{"formula": "NbMoS4", "sg": "No. 164", "case": "biaxial ε∥ = -1.6%, (0001) plane", "xc": "GFN1-xTB (tight binding)", "remark": "doubtful: it relaxed to a cell whose proportions differ from the given one's by over 8%", "cell volume per atom [Å3/atom]": 16.5}